Simulation summary

- AgInSe$_{3}$Zn (Cm), F incorporated on the Se sublattice, Wyckoff position 2a at (0.5, 0, 0.27), chemical potentials most favourable to the defect: r²SCAN+rVV10 with HSE06 band edges (remark: further charges may be stable) formation energy with the Fermi level at midgap 1.19 eV